Simulation summary

Ni solute atom at an Pt lattice site, coherent TB on (111), in platinum (Fm-3m, cubic) was studied in r2SCAN (remark: this method missed its lab check), where its change in fault energy per 1% of sites, estimated for a dilute random solid solution equals -1.0 mJ/m².

Zn substituting for Au at an intrinsic stacking fault (ISF) on (111) in gold (Fm-3m, cubic) was studied in r²SCAN (VASP) (remark: this method missed its lab check), where its change in fault energy per 1% of sites, estimated for a dilute random solid solution equals -1.8 mJ/m².

Within r²SCAN (VASP), Zn substituting for Ru at an intrinsic stacking fault (ISF) on (111) in ruthenium metal (Fm-3m, cubic) (remark: this method missed its lab check; the reference site may not be converged) is found to have a change in fault energy per 1% of sites, estimated for a dilute random solid solution of 17.2 mJ/m².

Mg solute atom at an Cu lattice site, coherent TB on (111), in copper (Fm-3m, cubic) was studied in r2SCAN (remark: this method missed its lab check), where its change in fault energy per 1% of sites, estimated for a dilute random solid solution equals -1.1 mJ/m².